crystal & symmetry & case & method & result \\
\hline
tetragonal U$_{2}$Ir$_{2}$Sn & P4/mbm, no. 127 & neutral Sn vacancy (V$_\text{Sn}$), 30 atoms per supercell & r²SCAN & N(E) within ~0.4 eV of E$_{F}$ 1.312 states/eV per atom; spin polarization near E$_{F}$ 50.44 %; net spin magnetization integrated over the cell 21.28 Bohr magnetons; highest spin moment of any atom 1.843 Bohr magnetons \\
NiGaSn & F-43m & In substituting for Ga, 1 in 8 & r²SCAN & N(E) within ~0.4 eV of E$_{F}$ 0.336 states/eV per atom \\
trigonal Hf$_{10}$Ge$_{7}$ & P$\bar{3}$1m, no. 162 & neutral Hf vacancy (V$_\text{Hf}$) (site 2 of 3), 34 atoms per supercell & r²SCAN & N(E) within ~0.4 eV of E$_{F}$ 0.538 states/eV per atom \\
Ni3Si & Pm-3m & Bi substituting for Si, 1 in 8 & MS-B86bl & N(E) within ~0.4 eV of E$_{F}$ 0.588 states/eV per atom \\
tetragonal ZrAuAl$_{2}$ & P4/mmm, no. 123 & - & WC & N(E) within ~0.4 eV of E$_{F}$ 0.402 states/eV per atom \\
tetragonal AuNi$_{5}$Te$_{8}$ & I$\bar{4}$m2, no. 119 & Ni-site Pt (Pt$_\text{Ni}$) (4-fold site), 1 of 10 replaced & HISS & N(E) within ~0.4 eV of E$_{F}$ 0.418 states/eV per atom \\
monoclinic TaAu$_{4}$ & C2/m, no. 12 & neutral Au vacancy (V$_\text{Au}$) (site 2 of 2), 30 atoms per supercell & HSE & N(E) within ~0.4 eV of E$_{F}$ 0.500 states/eV per atom \\
YZr2Pt9 & P4/mmm & W substituting for Zr, 1 in 4 & OFR2 & N(E) within ~0.4 eV of E$_{F}$ 0.316 states/eV per atom \\
Nb2CSe2 & - & sheet & HISS & N(E) within ~0.4 eV of E$_{F}$ 0.181 states/eV per atom \\
monoclinic Pb$_{4}$S$_{3}$ & C2/m, no. 12 & - & HISS & N(E) within ~0.4 eV of E$_{F}$ 0.270 states/eV per atom \\
orthorhombic FeCoSi & Pnma, no. 62 & - & HSE & N(E) within ~0.4 eV of E$_{F}$ 0.314 states/eV per atom; spin polarization near E$_{F}$ -38.17 %; highest spin moment of any atom 2.869 Bohr magnetons \\
Mn3GeSn2 & P6/mmm & Sb substituting for Sn, 1 in 12 & LDA & N(E) within ~0.4 eV of E$_{F}$ 0.864 states/eV per atom; spin polarization near E$_{F}$ 4.42 %; net spin magnetization integrated over the cell 38.97 Bohr magnetons; highest spin moment of any atom 2.257 Bohr magnetons \\
cubic Zr$_{6}$InAl & Pm$\bar{3}$, no. 200 & neutral Al-on-In antisite defect (Al$_\text{In}$), 32 atoms per supercell & rMS-RPBEl & N(E) within ~0.4 eV of E$_{F}$ 1.121 states/eV per atom \\
cubic Sc$_{2}$Ir & Fd$\bar{3}$m, no. 227 & Sc-site Ti (Ti$_\text{Sc}$) (6-fold site), 1 of 16 replaced & HISS & N(E) within ~0.4 eV of E$_{F}$ 0.681 states/eV per atom \\
HfTi3Al2 & P-3m1 & Zr substituting for Ti (14-fold site), 5.56% Zr & HSE & N(E) within ~0.4 eV of E$_{F}$ 0.702 states/eV per atom \\
Ba3ScSn2O9 & P-3m1 & F substituting for O (next to 2 Sn), 1 in 18 & r²SCAN & N(E) within ~0.4 eV of E$_{F}$ 0.477 states/eV per atom \\
Nb4SiC2 & Cmcm & neutral Nb vacancy (16-fold site), 42-atom cell & HSE & N(E) within ~0.4 eV of E$_{F}$ 0.309 states/eV per atom \\
Sr2Pt4CuAl3 & P-4m2 & neutral Al vacancy (4-fold site), 30-atom cell & WC & N(E) within ~0.4 eV of E$_{F}$ 0.404 states/eV per atom \\
hexagonal ZrPt$_{3}$ & - & - & GGA-PBEsol & N(E) within ~0.4 eV of E$_{F}$ 0.215 states/eV per atom \\
rhombohedral SrMg$_{2}$YAu$_{4}$ & R$\bar{3}$m, no. 166 & neutral Au-on-Mg antisite defect (Au$_\text{Mg}$), 32 atoms per supercell & GGA-PBEsol & N(E) within ~0.4 eV of E$_{F}$ 0.480 states/eV per atom \\
orthorhombic La$_{2}$Cu$_{3}$Ga & Fmmm, no. 69 & neutral La-on-Cu antisite defect (La$_\text{Cu}$) (site 1 of 2), 36 atoms per supercell & HSE & N(E) within ~0.4 eV of E$_{F}$ 0.641 states/eV per atom \\
monoclinic Cs$_{2}$KCdF$_{6}$ & C2/m, no. 12 & - & HSE & N(E) within ~0.4 eV of E$_{F}$ 0.528 states/eV per atom \\
rhombohedral Mg$_{4}$Au$_{3}$Bi & R$\bar{3}$m, no. 166 & - & GGA-PBEsol & N(E) within ~0.4 eV of E$_{F}$ 0.292 states/eV per atom; G$_{VRH}$ 17.77 GPa; E$_{VRH}$ 48.82 GPa; C$_{11}$ 121.9 GPa; C$_{12}$ 58.61 GPa; C$_{13}$ 45.36 GPa \\
ZrTi4NbN6 & P2/m & neutral Ti vacancy (site 1 of 2), 24-atom cell & LAK & N(E) within ~0.4 eV of E$_{F}$ 0.351 states/eV per atom \\
Ti$_{2}$AlC MAX phase & - & Al-site vanadium, 1 of 8 replaced & r²SCAN & N(E) within ~0.4 eV of E$_{F}$ 0.463 states/eV per atom; spin polarization near E$_{F}$ 2.44 %; net spin magnetization integrated over the cell 3.105 Bohr magnetons; highest spin moment of any atom 2.267 Bohr magnetons \\
trigonal PdAu$_{2}$Cu$_{4}$Sn$_{5}$ & P3m1, no. 156 & Cu-site Ni (Ni$_\text{Cu}$) (site 1 of 4), 1 of 12 replaced & HSE12s & N(E) within ~0.4 eV of E$_{F}$ 0.331 states/eV per atom \\
rhombohedral Sc$_{2}$MoAl$_{3}$ & R$\bar{3}$m, no. 166 & - & r²SCAN+D3(BJ)-ATM & N(E) within ~0.4 eV of E$_{F}$ 0.670 states/eV per atom \\
Mg2Rh2Al & P4/mbm & neutral Mg vacancy, 40-atom cell & GGA-PBEsol & N(E) within ~0.4 eV of E$_{F}$ 0.236 states/eV per atom \\
cubic Nb$_{3}$Mo & Fm$\bar{3}$m, no. 225 & neutral Nb vacancy (V$_\text{Nb}$) (next to 8 Nb), 32 atoms per supercell & optB86b-vdW & N(E) within ~0.4 eV of E$_{F}$ 1.094 states/eV per atom \\
rhombohedral Ni$_{2}$CuAl$_{5}$ & R3m, no. 160 & - & r²SCAN+rVV10 & N(E) within ~0.4 eV of E$_{F}$ 0.432 states/eV per atom \\
monoclinic VB & P2$_{1}$/m, no. 11 & - & r²SCAN & N(E) within ~0.4 eV of E$_{F}$ 0.307 states/eV per atom \\
orthorhombic Hf$_{2}$N & Pnnm, no. 58 & - & HSE & N(E) within ~0.4 eV of E$_{F}$ 0.333 states/eV per atom \\